{"formula": "BiIn2O3F3", "sg": "P2/c", "xc": "r2SCAN+rVV10", "magnetization M [μ_B/atom]": 0.00}
{"formula": "Mo₇Si₁₆PO₄₈", "sg": "P1, no. 1", "xc": "r2SCAN+U", "remark": "the magnetic order is undecided", "magnetization M [μ_B/atom]": 0.01}
{"formula": "CsY₃Zr₅N₉", "sg": "P3m1, no. 156", "xc": "r2SCAN", "magnetization M [μ_B/atom]": 0.00}
{"formula": "Hf₃TiSi₄O₁₆", "sg": "P-4m2, no. 115", "xc": "r2SCAN", "magnetization M [μ_B/atom]": 0.00}
{"formula": "Pt₃Ag₂Au₃B", "sg": "P-62m, no. 189", "xc": "r2SCAN", "magnetization M [μ_B/atom]": 0.00}
{"formula": "Ba₃Sc₂HfO₈", "sg": "P4/mmm, no. 123", "xc": "r2SCAN", "magnetization M [μ_B/atom]": 0.00}
{"formula": "BiGeSe₂I", "sg": "P6₃mc, no. 186", "xc": "r2SCAN+D4", "magnetization M [μ_B/atom]": 0.00}
{"formula": "SrNi7Al8", "sg": "P63/mmc", "xc": "r2SCAN", "magnetization M [μ_B/atom]": 0.00}
{"formula": "ordered Ge₀.₅Si₀.₅O₂", "sg": "P2₁, no. 4", "xc": "r2SCAN", "magnetization M [μ_B/atom]": 0.00}
{"formula": "HoTe3", "sg": "P-3m1", "xc": "r2SCAN+D4", "remark": "4f moments left out", "magnetization M [μ_B/atom]": 0.00}
{"formula": "ordered Ga₀.₁₂₅Al₀.₈₇₅Sb", "sg": "P3m1, no. 156", "xc": "r2SCAN", "magnetization M [μ_B/atom]": 0.00}
{"formula": "SrPt3O6", "sg": "Cmmm", "xc": "r2SCANh", "magnetization M [μ_B/atom]": 0.00}
{"formula": "BaCaZnGa₂SnO₈", "sg": "Pc, no. 7", "xc": "r2SCAN", "magnetization M [μ_B/atom]": 0.00}
{"formula": "Zr5Bi3O", "sg": "P63/mcm", "xc": "r2SCAN", "magnetization M [μ_B/atom]": 0.00}
{"formula": "Hf₂Pt₂SnGe", "sg": "P-4m2, no. 115", "xc": "r2SCAN+rVV10", "magnetization M [μ_B/atom]": 0.00}
{"formula": "InGa₂O₃N", "sg": "Ima2, no. 46", "xc": "HSE06", "magnetization M [μ_B/atom]": 0.00}
{"formula": "Cu₂CdSiS₄", "sg": "Pc, no. 7", "xc": "r2SCAN+rVV10", "magnetization M [μ_B/atom]": 0.00}
{"formula": "LiMg₄Pd₂Pt₄Tl", "sg": "P4/nmm, no. 129", "xc": "r2SCAN", "magnetization M [μ_B/atom]": 0.00}
{"formula": "Ag3Mg2AsO6", "sg": "P63/mcm", "xc": "r2SCAN", "magnetization M [μ_B/atom]": 0.00}
{"formula": "Hg2OCl2", "sg": "P-1", "xc": "r2SCAN+D4", "magnetization M [μ_B/atom]": 0.00}
{"formula": "Na2CaOsN4", "sg": "I-42m", "xc": "r2SCAN", "magnetization M [μ_B/atom]": 0.00}
{"formula": "Rh₄Pd₂Pt", "sg": "R-3m, no. 166", "xc": "r2SCAN", "remark": "the magnetic order is undecided", "magnetization M [μ_B/atom]": 0.00}
{"formula": "Mg6Sn10IrSbO30", "sg": "Cm", "xc": "HSE06", "magnetization M [μ_B/atom]": 0.00}
{"formula": "bismuth chromite (BiCrO₃)", "sg": "R3c, no. 161", "experiment": "BiCrO3 (C2/c): saturation moment per atom = 0.01 μB (in a saturating field, approximate weak net moment of antiferromagnet, below 120 K)", "xc": "r2SCAN", "magnetization M [μ_B/atom]": 0.00}
{"formula": "CsRh₄Pd₆Zn₄As₄", "sg": "Cmmm, no. 65", "xc": "r2SCAN+rVV10", "magnetization M [μ_B/atom]": 0.00}
{"formula": "Na2LaSb4O12Br", "sg": "R-3", "xc": "r2SCAN+rVV10", "magnetization M [μ_B/atom]": 0.00}
{"formula": "Mg₃Si₆As₈", "sg": "R-3m, no. 166", "xc": "LAK", "magnetization M [μ_B/atom]": 0.00}
{"formula": "Ba₃Ag₄", "sg": "C2/m, no. 12", "xc": "r2SCAN+rVV10", "magnetization M [μ_B/atom]": 0.00}
{"formula": "Sn₃SiO₄(PO₄)₂", "sg": "P2₁2₁2₁, no. 19", "xc": "r2SCAN", "magnetization M [μ_B/atom]": 0.00}
{"formula": "RhAlGe", "sg": "F-43m, no. 216", "xc": "r2SCAN", "magnetization M [μ_B/atom]": 0.00}
{"formula": "V₄S₇", "sg": "C2/m, no. 12", "xc": "r2SCAN+rVV10", "remark": "the magnetic order is undecided", "magnetization M [μ_B/atom]": 0.61}
{"formula": "NbRh₃Ga₂", "sg": "P2₁/m, no. 11", "xc": "r2SCAN", "magnetization M [μ_B/atom]": 0.00}